Calculated properties

Crystal, Symmetry, Case, Method, Quadrupole coupling eQVzz/h of ¹⁴N [MHz], Net spin on the atom (in its Voronoi cell) [electrons]
β-trisilicon tetranitride, -, "C-vacancy pair (C_{Si}–V_{N}), charge -2, spin 1/2, on the N site with 3 Si at a mean 1.74 Å, about C1 symmetry, nucleus: N with 2 Si at 1.62 Å, 2.71 Å from the atom with the most spin", r2SCAN on HSE06 geometries, 0.89, 0.024
wurtzite GaN, P63mc, "Fe on Ga's site, charge 0, spin 5/2, about C3v symmetry, nucleus: N with 3 Ga at 1.94 to 1.95 Å and 1 Fe at 1.96 Å, 1.96 Å from the atom with the most spin, mean of 3 alike", r2SCAN on HSE06 geometries, -0.76, 0.185